RuCo3Si4 (R3), neutral Ru vacancy, 32-atom cell, from the pure elements; MACE-MPA-0 (machine-learned potential); formation energy E_f 1.71 eV